crystal & symmetry & method & formation energy [eV/atom] \\
\hline
rhombohedral Sc2In2AlN5 & R-3m, #166 & SOGGA & -1.0 \\